First-principles data

[DFT (r2SCAN)] 4H-SiC (P63mc) doped with zinc to 3.0×10²¹ cm⁻³ (6.25% of the silicon sites), neutral dopants repeated periodically, hexagonal (h) site with 4 C neighbors, r2SCAN lattice constants of the undoped host, site symmetry 3m (remark: not checked against measurements; another form is close in energy, and other methods may prefer it): mean linear lattice strain if the cell were freed = 0.433 %, lattice strain along c if the cell were freed = 0.936 %, lattice strain perpendicular to c if the cell were freed = 0.181 %, linear lattice strain per dopant density = 1.43 Å³, calculated change in the band gap from the dopants' lattice strain alone = -0.038 eV
[r2SCAN+rVV10] 2H-phase WS₂ (P63/mmc) with 1.56% Cl-for-S substitution (dopant concentration 5.7×10²⁰ cm⁻³), bulk layered crystal, periodic array of neutral dopants, at the undoped r2SCAN+rVV10 lattice, site symmetry m (remark: not checked against measurements; another form is close in energy, and other methods may prefer it): mean linear lattice strain if the cell were freed = 0.053 %, lattice strain along c if the cell were freed = 0.115 %, lattice strain perpendicular to c if the cell were freed = 0.022 %, linear lattice strain per dopant density = 0.93 Å³, calculated change in the band gap from the dopants' lattice strain alone = 0.006 eV
[DFT (r2SCAN)] InGaZnO₄ (space group R3m) doped with 1.4×10²¹ cm⁻³ Y on 11.1% of the Ga sites, Ga and Zn ordered into distinct layers, neutral dopants in a periodic supercell, r2SCAN lattice constants of the pristine crystal (remark: not checked against measurements): mean linear lattice strain if the cell were freed = 0.605 %, lattice strain along c if the cell were freed = 0.587 %, lattice strain perpendicular to c if the cell were freed = 0.614 %, linear lattice strain per dopant density = 4.44 Å³, calculated change in the band gap from the dopants' lattice strain alone = -0.070 eV
[DFT (r2SCAN)] ZnSe:I (F-43m, N_I = 6.9×10²⁰ cm⁻³, 3.12% of Se sites), neutral dopants in a periodic supercell, undoped r2SCAN lattice parameters (remark: not checked against measurements; rough, as the carriers share unlike valleys): mean linear lattice strain if the cell were freed = 0.620 %, linear lattice strain per dopant density = 9.02 Å³, calculated change in the band gap from the dopants' lattice strain alone = -0.080 eV
[DFT (r2SCAN)] InSb (F-43m) with Be on 6.25% of the In sites (9.0×10²⁰ cm⁻³), periodic array of neutral dopants, at the undoped r2SCAN+rVV10 lattice (remark: not checked against measurements): mean linear lattice strain if the cell were freed = -0.933 %, linear lattice strain per dopant density = -10.34 Å³, calculated change in the band gap from the dopants' lattice strain alone = 0.170 eV
[DFT (r2SCAN)] F-43m GaSb with [Si_Ga] = 1.1×10²¹ cm⁻³ (6.25% of Ga sites), ordered array of charge-neutral dopants, undoped lattice constants from r2SCAN+rVV10 (remark: rough, as the carriers share unlike valleys): mean linear lattice strain if the cell were freed = 0.184 %, linear lattice strain per dopant density = 1.68 Å³
[DFT (r2SCAN)] InAs:Ga (F-43m, N_Ga = 2.8×10²⁰ cm⁻³, 1.56% of In sites), ordered array of charge-neutral dopants, undoped lattice constants from r2SCAN+rVV10 (remark: not checked against measurements): mean linear lattice strain if the cell were freed = -0.108 %, linear lattice strain per dopant density = -3.89 Å³, calculated change in the band gap from the dopants' lattice strain alone = 0.018 eV
[r2SCAN+rVV10] 2H-phase MoSe₂ (P63/mmc) with 2.08% Cl-for-Se substitution (dopant concentration 6.7×10²⁰ cm⁻³), bulk vdW solid, neutral dopant array, undoped-host lattice parameters from r2SCAN+rVV10, site point group 3m (remark: not checked against measurements; another form is close in energy, and other methods may prefer it; rough, as the carriers share unlike valleys): mean linear lattice strain if the cell were freed = -0.106 %, lattice strain along c if the cell were freed = -0.164 %, lattice strain perpendicular to c if the cell were freed = -0.076 %, linear lattice strain per dopant density = -1.57 Å³, calculated change in the band gap from the dopants' lattice strain alone = -0.007 eV
[DFT (r2SCAN)] InGaZnO₄ (space group R3m) doped with 1.4×10²¹ cm⁻³ B on 11.1% of the In sites, Ga/Zn layer-ordered crystal, charge-neutral dopants repeated periodically, cell at the pristine-host r2SCAN lattice, dopant site symmetry m (Cs) (remark: not checked against measurements; another form is close in energy, and other methods may prefer it): mean linear lattice strain if the cell were freed = -0.201 %, lattice strain along c if the cell were freed = 0.471 %, lattice strain perpendicular to c if the cell were freed = -0.537 %, linear lattice strain per dopant density = -1.47 Å³, calculated change in the band gap from the dopants' lattice strain alone = 0.006 eV
[DFT (r2SCAN)] ZnTe:Cu (F-43m, N_Cu = 5.6×10²⁰ cm⁻³, 3.12% of Zn sites), ordered array of charge-neutral dopants, undoped lattice constants from r2SCAN+rVV10 (remark: not checked against measurements): mean linear lattice strain if the cell were freed = -0.165 %, linear lattice strain per dopant density = -2.97 Å³, calculated change in the band gap from the dopants' lattice strain alone = 0.025 eV
[DFT (r2SCAN)] F-43m AlAs with [S_As] = 1.4×10²¹ cm⁻³ (6.25% of As sites), neutral dopants in a periodic supercell, undoped r2SCAN lattice parameters (remark: not checked against measurements): mean linear lattice strain if the cell were freed = -0.365 %, linear lattice strain per dopant density = -2.67 Å³, calculated change in the band gap from the dopants' lattice strain alone = -0.017 eV
[DFT (r2SCAN)] Mn-doped Si₃Ge (P-4m2, 2.08% of Si sites substituted, 7.5×10²⁰ cm⁻³), ordered alloy, periodic neutral dopants, site beside 2 Si and 2 Ge, undoped r2SCAN lattice, site symmetry mm2 (remark: not checked against measurements; another form is close in energy, and other methods may prefer it): mean linear lattice strain if the cell were freed = 0.090 %, lattice strain along c if the cell were freed = 0.040 %, lattice strain perpendicular to c if the cell were freed = 0.115 %, linear lattice strain per dopant density = 1.20 Å³, calculated change in the band gap from the dopants' lattice strain alone = 0.010 eV
[DFT (r2SCAN)] AlP:Se (F-43m, N_Se = 7.6×10²⁰ cm⁻³, 3.12% of P sites), neutral dopants in a periodic supercell, undoped r2SCAN lattice parameters (remark: not checked against measurements): mean linear lattice strain if the cell were freed = 0.047 %, linear lattice strain per dopant density = 0.62 Å³, calculated change in the band gap from the dopants' lattice strain alone = 0.003 eV
[DFT (r2SCAN)] Si-doped cubic SrTiO₃ (Pm-3m) with 3.7% of the Ti sites substituted (6.2×10²⁰ cm⁻³), neutral dopants in a periodic supercell, undoped r2SCAN lattice parameters (remark: not checked against measurements): mean linear lattice strain if the cell were freed = -0.231 %, linear lattice strain per dopant density = -3.71 Å³, calculated change in the band gap from the dopants' lattice strain alone = 0.016 eV
[DFT (r2SCAN)] InAs:Ga (F-43m, N_Ga = 5.6×10²⁰ cm⁻³, 3.12% of In sites), ordered array of charge-neutral dopants, undoped lattice constants from r2SCAN+rVV10 (remark: not checked against measurements): mean linear lattice strain if the cell were freed = -0.222 %, linear lattice strain per dopant density = -4.00 Å³, calculated change in the band gap from the dopants' lattice strain alone = 0.037 eV
[r2SCAN+rVV10] 2H-phase WSe₂ (P63/mmc) with 3.12% Re-for-W substitution (dopant concentration 5.0×10²⁰ cm⁻³), bulk layered crystal, periodic array of neutral dopants, at the undoped r2SCAN+rVV10 lattice, site symmetry mm2 (remark: not checked against measurements; another form is close in energy, and other methods may prefer it): mean linear lattice strain if the cell were freed = -0.004 %, lattice strain along c if the cell were freed = -0.031 %, lattice strain perpendicular to c if the cell were freed = 0.009 %, linear lattice strain per dopant density = -0.08 Å³, calculated change in the band gap from the dopants' lattice strain alone = -0.002 eV
[DFT (r2SCAN)] InN (P63mc) with Te on 1.39% of the N sites (4.5×10²⁰ cm⁻³), periodic array of neutral dopants, at the undoped r2SCAN lattice (remark: not checked against measurements): mean linear lattice strain if the cell were freed = 0.428 %, lattice strain along c if the cell were freed = 0.494 %, lattice strain perpendicular to c if the cell were freed = 0.394 %, linear lattice strain per dopant density = 9.60 Å³
[DFT (r2SCAN)] P6_3mc InN with a substitutional Ge_In concentration of 8.9×10²⁰ cm⁻³ (2.78% of In sites), neutral dopants in a periodic supercell, undoped r2SCAN lattice parameters (remark: not checked against measurements): mean linear lattice strain if the cell were freed = -0.224 %, lattice strain along c if the cell were freed = -0.135 %, lattice strain perpendicular to c if the cell were freed = -0.269 %, linear lattice strain per dopant density = -2.52 Å³